DFT (PBEsol) predicts that a sheet of BiSbSe3 (with +1.5% equibiaxial strain applied in the sheet plane) has an electron affinity (EA) of 5.3 eV.
Experimentally, BN (cubic, F-43m) has an electron affinity of -0.3 eV. DFT (PBEsol) predicts that the (10-10) surface of w-BN (space group P63mc) (6.6 Å film) has an electron affinity (EA) of 1.3 eV.
HSE06@PBE gives a (010)-oriented surface of orthorhombic MgSiN2 (6.5 Å slab) an electron affinity (EA) of 2.4 eV.
DFT (PBE) gives the (100) surface of Zn2SeTe (space group Pmn21) (6.2 Å film) an electron affinity (EA) of 3.3 eV.
optB86b-vdW gives a (11-20)-oriented surface of GaAlN2 (space group R3m) (9.4 Å slab) an electron affinity (EA) of 3.8 eV.
DFT (PBE) gives a (001)-oriented surface of AgReO4 (space group I41/a) (5.8 Å slab) an electron affinity (EA) of 5.0 eV.
DFT (PBEsol) predicts that the (11-20) surface of InAlPSb (space group R3m) (6.4 Å film) has an electron affinity (EA) of 4.8 eV.
DFT (PBEsol) predicts that a (010)-oriented surface of orthorhombic Cd2SnO4 (10.0 Å slab) has an electron affinity (EA) of 5.3 eV.
DFT (PBE) gives a (110)-oriented surface of chalcopyrite MgSnAs2 (8.7 Å slab) an electron affinity (EA) of 4.3 eV.
DFT (PBE) gives a (010)-oriented surface of ScInN2 (space group Pmmn) (9.1 Å slab) an electron affinity (EA) of 2.8 eV.
optB88-vdW gives a (110)-oriented surface of GaTaO4 (space group I41/amd) (4.5 Å slab) an electron affinity (EA) of 5.7 eV.
LAK gives the (100) surface of BaS2 (space group Cmmm) (8.6 Å film) an electron affinity (EA) of 2.3 eV.
revPBE gives the (100) surface of TiWO5 (space group Pmn21) (9.5 Å film) an electron affinity (EA) of 5.2 eV.
LAK predicts that a sheet of InS (space group R3m) (1-layer slab) has an electron affinity (EA) of 4.2 eV.
hybrid DFT (HSE06) predicts that a (11-20)-oriented surface of delafossite LaCuO2 (space group R-3m) (5.7 Å slab) has an electron affinity (EA) of 1.3 eV.
DFT-LDA gives a sheet of CdI2-type HfS2 (2 ML) an electron affinity (EA) of 5.5 eV.
DFT (PBE) predicts that a (11-20)-oriented surface of B2NP (space group R3m) (5.8 Å slab) has an electron affinity (EA) of 4.2 eV.
DFT (r2SCAN) predicts that a (001)-oriented surface of ZrOSe (space group P213) (8.7 Å slab) has an electron affinity (EA) of 3.0 eV.
DFT (PBE) gives the (110) surface of HfSiO4 (space group F-43m) (11.7 Å film) an electron affinity (EA) of 4.7 eV.
PBE+D3 predicts that a sheet of t-BaSnF4 (2 ML) has an electron affinity (EA) of 1.9 eV.
DFT-LDA predicts that the (11-20) surface of Ga2AlP3 (space group P3m1) (5.7 Å film) has an electron affinity (EA) of 5.4 eV.
Experimentally, CdSe (P63mc) has an electron affinity of 4.95 eV (approximate value). revTPSS predicts that a (11-20)-oriented surface of wurtzite CdSe (space group P63mc) (4.3 Å slab) has an electron affinity (EA) of 3.6 eV.
Experimentally, InN (P63mc) has an electron affinity of 5.8 eV. PBE+D4 gives the (11-20) surface of wurtzite InN (space group P63mc) (5.3 Å film) an electron affinity (EA) of 4.8 eV.
When SnO2 (P42/mnm) is measured, the electron affinity is 4.8 eV. DFT (PBE) predicts that the (0001) surface of SnO2 (space group P3121) (10.4 Å film) has an electron affinity (EA) of 5.9 eV.